Calculations on CaAgSb (Pnma) with r2SCAN meta-GGA yield a depth of absorption at 30.4 nm by TDDFT of 16.7 nm, a depth of absorption at 58.4 nm by TDDFT of 33.8 nm, a reflectance at 30.4 nm by TDDFT of 0.75 % and a reflectance at 58.4 nm by TDDFT of 0.80 %. With r2SCAN+rVV10, we obtain for Tl₂CeSe₃ (P2₁/m) a shear modulus of 15 GPa and a Young's modulus of 39 GPa. Calculations on barium triselenide (BaSe₃) (P4̄2₁m) with r2SCAN meta-GGA yield a density of 5.36 g/cm³, an energy above competing phases of -20 meV/atom and a cohesive energy of 3.65 eV/atom. Measurements on it find a density of 5.52 g/cm³ (BaS3 type, X-ray powder diffraction). With r2SCAN+D4, we obtain for Hg₂GeTe₄ (I4̄) an energy of formation of -0.14 eV per atom. Calculations on Sr2CuWO6 (I4/m) with r2SCAN+U yield a free path beyond which half of the heat is carried at 300 K by the Boltzmann equation in r2SCAN+U of 8.4 nm and a share of the heat-carrying phonons' scattering that is by four-phonon collisions at 300 K by the Boltzmann equation in r2SCAN+U of 13.0 %. Calculations on Ga7AlP8 (F-43m) (pair: Al Ga) with a learned potential, in random cells that it relaxed and DFT didn't yield an ordering energy by a learned potential, in cells that it relaxed and DFT didn't of 0.0 meV per atom. Calculations on AgIn₃Sb₂Se₂ (P4̄m2) with Boltzmann equation in r2SCAN+rVV10 (remark: without scattering by electrons) yield a ratio of the best direction's lattice thermal conductivity to the worst's at 300 K by the Boltzmann equation in r2SCAN of 2.50, a lattice thermal conductivity in its worst direction at 300 K by the Boltzmann equation in r2SCAN of 0.73 W/(m K) and a mean lattice thermal conductivity in r2SCAN with dispersion forces at 300 K of 1.47 W/(m K). Calculations on Hf₄InC₂ (Cmcm) with r2SCAN meta-GGA yield a lowest plasma frequency of any direction of 2.88 eV, a highest plasma frequency of any direction of 4.69 eV, a plasma frequency along a of 4.69 eV, a plasma frequency along b of 2.88 eV, a plasma frequency along c of 2.96 eV and a root-mean-square Fermi velocity of 4.53 10⁵ m/s.